First-principles data

Crystal & Space group & Theory & Result \\
\hline
PdSrBa & No. 12 & r²SCAN+rVV10 & unscreened plasma energy of free electrons 2.22 eV; least unscreened plasma energy over polarisations 2.11 eV; lowest plasmon 5.99 eV; plasmonic quality −ε1/ε2 at 633 nm 0.33; sunlight absorbed by an opaque piece 49 %; daylight through a 10 nm film 48 % \\
Mo8TaTi3 & No. 71 & r2SCAN & unscreened plasma energy of free electrons 5.84 eV; least unscreened plasma energy over polarisations 4.40 eV; lowest plasmon 11.00 eV; sunlight absorbed by an opaque piece 36 %; daylight through a 10 nm film 14 %; width of hyperbolic range 0.00 eV \\
IrRh4Nb5 & No. 123 & r2SCAN & unscreened plasma energy of free electrons 7.19 eV; least unscreened plasma energy over polarisations 6.75 eV; lowest plasmon 12.31 eV; sunlight absorbed by an opaque piece 34 %; daylight through a 10 nm film 12 %; width of hyperbolic range 0.00 eV \\
Ni3P2 & No. 12 & r2SCAN & unscreened plasma energy of free electrons 4.62 eV; least unscreened plasma energy over polarisations 3.86 eV; lowest plasmon 8.37 eV; plasmonic quality −ε1/ε2 at 633 nm 0.13; sunlight absorbed by an opaque piece 43 %; daylight through a 10 nm film 33 % \\
NiNb2Se4S2 & No. 12 & r²SCAN+rVV10 & unscreened plasma energy of free electrons 2.03 eV; least unscreened plasma energy over polarisations 0.33 eV; lowest plasmon 20.79 eV; sunlight absorbed by an opaque piece 63 %; daylight through a 10 nm film 38 %; width of hyperbolic range 0.44 eV \\
BiSc2Se & No. 166 & r2SCAN & unscreened plasma energy of free electrons 3.64 eV; least unscreened plasma energy over polarisations 2.89 eV; lowest plasmon 16.27 eV; sunlight absorbed by an opaque piece 56 %; daylight through a 10 nm film 35 %; width of hyperbolic range 0.09 eV \\
Zn5Pd5Ca2 & No. 47 & r2SCAN & unscreened plasma energy of free electrons 4.84 eV; least unscreened plasma energy over polarisations 3.47 eV; lowest plasmon 6.46 eV; plasmonic quality −ε1/ε2 at 633 nm 0.90; sunlight absorbed by an opaque piece 32 %; daylight through a 10 nm film 37 % \\
ZrScSe3 & No. 12 & r2SCAN & unscreened plasma energy of free electrons 3.23 eV; least unscreened plasma energy over polarisations 2.44 eV; lowest plasmon 1.42 eV; width of clear window above plasmon 0.00 eV; sunlight absorbed by an opaque piece 65 %; daylight through a 10 nm film 58 % \\
Bi3Pd5 & No. 63 & r2SCAN & unscreened plasma energy of free electrons 3.69 eV; least unscreened plasma energy over polarisations 3.33 eV; lowest plasmon 12.56 eV; plasmonic quality −ε1/ε2 at 633 nm 0.35; sunlight absorbed by an opaque piece 35 %; daylight through a 10 nm film 23 % \\
AlAgY2 & No. 225 & r2SCAN & unscreened plasma energy of free electrons 3.05 eV; lowest plasmon 5.03 eV; plasmonic quality −ε1/ε2 at 633 nm 0.11; sunlight absorbed by an opaque piece 48 %; daylight through a 10 nm film 32 %; mean interband ε2 from 800 to 2500 nm 29 \\
MnMoTa4 & No. 123 & r2SCAN & unscreened plasma energy of free electrons 5.82 eV; least unscreened plasma energy over polarisations 4.03 eV; lowest plasmon 22.30 eV; sunlight absorbed by an opaque piece 38 %; daylight through a 10 nm film 15 %; width of hyperbolic range 0.00 eV \\
La5Al5Sn & P-6m2 & r2SCAN & unscreened plasma energy of free electrons 2.10 eV; least unscreened plasma energy over polarisations 2.01 eV; lowest plasmon 12.48 eV; sunlight absorbed by an opaque piece 42 %; daylight through a 10 nm film 20 %; width of hyperbolic range 0.00 eV \\
ordered Ba0.75Sr0.25 & No. 123 & r2SCAN & unscreened plasma energy of free electrons 1.94 eV; least unscreened plasma energy over polarisations 1.80 eV; lowest plasmon 7.05 eV; plasmonic quality −ε1/ε2 at 633 nm 0.62; sunlight absorbed by an opaque piece 46 %; daylight through a 10 nm film 55 % \\
Al4Ga3Ag & No. 44 & r2SCAN & unscreened plasma energy of free electrons 8.19 eV; least unscreened plasma energy over polarisations 8.03 eV; lowest plasmon 14.22 eV; plasmonic quality −ε1/ε2 at 633 nm 1.8; sunlight absorbed by an opaque piece 12 %; daylight through a 10 nm film 10 % \\
RhNb5Ta4 & No. 123 & r2SCAN & unscreened plasma energy of free electrons 6.01 eV; least unscreened plasma energy over polarisations 4.43 eV; lowest plasmon 21.48 eV; plasmonic quality −ε1/ε2 at 633 nm 0.59; sunlight absorbed by an opaque piece 31 %; daylight through a 10 nm film 25 % \\
Pd3As2 & No. 72 & r2SCAN & unscreened plasma energy of free electrons 4.57 eV; least unscreened plasma energy over polarisations 4.12 eV; lowest plasmon 16.97 eV; plasmonic quality −ε1/ε2 at 633 nm 0.21; sunlight absorbed by an opaque piece 37 %; daylight through a 10 nm film 22 % \\
Zn7AgY2 & No. 115 & r2SCAN & unscreened plasma energy of free electrons 6.00 eV; least unscreened plasma energy over polarisations 5.61 eV; lowest plasmon 12.59 eV; plasmonic quality −ε1/ε2 at 633 nm 1.3; sunlight absorbed by an opaque piece 29 %; daylight through a 10 nm film 46 % \\
InPd6Sc & No. 123 & r2SCAN & unscreened plasma energy of free electrons 4.24 eV; least unscreened plasma energy over polarisations 3.82 eV; lowest plasmon 9.07 eV; sunlight absorbed by an opaque piece 40 %; daylight through a 10 nm film 14 %; width of hyperbolic range 0.00 eV \\
HfNiSb & P-6m2 & r2SCAN & unscreened plasma energy of free electrons 4.26 eV; least unscreened plasma energy over polarisations 3.99 eV; lowest plasmon 17.55 eV; sunlight absorbed by an opaque piece 52 %; daylight through a 10 nm film 25 %; width of hyperbolic range 0.00 eV \\
ZnMgCa & No. 14 & r2SCAN & unscreened plasma energy of free electrons 3.98 eV; least unscreened plasma energy over polarisations 3.26 eV; lowest plasmon 10.64 eV; plasmonic quality −ε1/ε2 at 633 nm 1.7; sunlight absorbed by an opaque piece 23 %; daylight through a 10 nm film 39 % \\
Ti3TaW & C2/m & r2SCAN & unscreened plasma energy of free electrons 3.02 eV; least unscreened plasma energy over polarisations 2.80 eV; lowest plasmon 9.91 eV; plasmonic quality −ε1/ε2 at 633 nm 0.05; sunlight absorbed by an opaque piece 40 %; daylight through a 10 nm film 25 % \\
NbSc6Te2 & No. 189 & r2SCAN & unscreened plasma energy of free electrons 1.92 eV; least unscreened plasma energy over polarisations 1.73 eV; lowest plasmon 15.30 eV; plasmonic quality −ε1/ε2 at 633 nm 0.17; sunlight absorbed by an opaque piece 47 %; daylight through a 10 nm film 28 % \\
YSc2Rh9 & R-3m & r2SCAN & unscreened plasma energy of free electrons 4.00 eV; least unscreened plasma energy over polarisations 3.49 eV; lowest plasmon 9.93 eV; plasmonic quality −ε1/ε2 at 633 nm 0.40; sunlight absorbed by an opaque piece 31 %; daylight through a 10 nm film 16 % \\
Au3AgY2 & No. 99 & r2SCAN & unscreened plasma energy of free electrons 4.51 eV; least unscreened plasma energy over polarisations 4.32 eV; lowest plasmon 10.86 eV; plasmonic quality −ε1/ε2 at 633 nm 0.15; sunlight absorbed by an opaque piece 47 %; daylight through a 10 nm film 30 % \\
Sc4Pd2PtAg & R-3m & r2SCAN & unscreened plasma energy of free electrons 4.79 eV; lowest plasmon 11.66 eV; plasmonic quality −ε1/ε2 at 633 nm 0.89; sunlight absorbed by an opaque piece 38 %; daylight through a 10 nm film 60 %; width of hyperbolic range 0.00 eV \\
Rh2Hf8O & No. 12 & r2SCAN & unscreened plasma energy of free electrons 2.79 eV; least unscreened plasma energy over polarisations 1.79 eV; lowest plasmon 15.95 eV; sunlight absorbed by an opaque piece 42 %; daylight through a 10 nm film 22 %; width of hyperbolic range 0.00 eV \\
GaZn3Pt4Sr2 & No. 115 & r2SCAN & unscreened plasma energy of free electrons 4.27 eV; least unscreened plasma energy over polarisations 3.20 eV; lowest plasmon 11.51 eV; plasmonic quality −ε1/ε2 at 633 nm 0.51; sunlight absorbed by an opaque piece 36 %; daylight through a 10 nm film 29 % \\
ZrCoNiSn & F-43m & r2SCAN & unscreened plasma energy of free electrons 1.89 eV; lowest plasmon 17.09 eV; sunlight absorbed by an opaque piece 49 %; daylight through a 10 nm film 29 %; mean interband ε2 from 800 to 2500 nm 36 \\
Zn9Y2Ca & No. 166 & r2SCAN & unscreened plasma energy of free electrons 4.90 eV; least unscreened plasma energy over polarisations 4.49 eV; lowest plasmon 12.95 eV; plasmonic quality −ε1/ε2 at 633 nm 0.97; sunlight absorbed by an opaque piece 33 %; daylight through a 10 nm film 40 % \\
AgPd4Ca & No. 216 & r2SCAN & unscreened plasma energy of free electrons 4.68 eV; lowest plasmon 8.38 eV; plasmonic quality −ε1/ε2 at 633 nm 0.52; sunlight absorbed by an opaque piece 34 %; daylight through a 10 nm film 31 %; mean interband ε2 from 800 to 2500 nm 43 \\
BaPt4Ga6 & P-6m2 & r2SCAN & unscreened plasma energy of free electrons 4.92 eV; least unscreened plasma energy over polarisations 3.66 eV; lowest plasmon 13.96 eV; plasmonic quality −ε1/ε2 at 633 nm 0.65; sunlight absorbed by an opaque piece 32 %; daylight through a 10 nm film 29 % \\
Au4Y & No. 87 & r2SCAN & unscreened plasma energy of free electrons 4.94 eV; lowest plasmon 11.23 eV; plasmonic quality −ε1/ε2 at 633 nm 0.34; sunlight absorbed by an opaque piece 40 %; daylight through a 10 nm film 24 %; width of hyperbolic range 0.00 eV \\